Calculated properties

compound & method & mean lattice thermal conductivity at 300 K by the Boltzmann equation in r2SCAN [W/(m K)] & ratio of the lattice thermal conductivity in r2SCAN at 300 K in the best direction to that in the worst & lattice thermal conductivity in r2SCAN at 300 K in the worst direction [W/(m K)] & mean width of the phonons, as a share of their frequency, at 300 K by the Boltzmann equation in r2SCAN [%] \\
\hline
marcasite-type osmium diphosphide & Boltzmann equation in r2SCAN & 39.09 & 1.1 & 37.71 & 0.5 \\